Simulation summary

Compound & Symmetry & Functional & Result \\
\hline
Mo$_{3}$Zr$_{3}$C$_{4}$ & #5 & DFT-PBEsol & Debye temperature from elastic constants 553.9 K \\
Ni$_{6}$Y$_{2}$B & #225 & vdW-DF & calculated bandgap 0.00 eV \\